First-principles data

- Ba3Zn2Sn2 in C2/m, neutral Sn vacancy, 28-atom cell, from the pure elements: PET-OMAD-S (machine-learned potential) energy of formation 1.53 eV
- (100) V₄Rh₅ surface in I4/mmm, 8.0 Å film: DFT-LDA (remark: doubtful: it includes the strain energy of another functional's geometry) γ_surf 3.14 J/m^2